* monoclinic Sn$_3$Si$_2$Ge$_4$C$_3$ (Cm): SevenNet-l3i5 (machine-learned potential) polycrystalline longitudinal elastic wave velocity v$_l$ 4.857 km s⁻¹, v$_t$ (polycrystal) 2.366 km s⁻¹, Debye temperature from elastic constants 298.0 K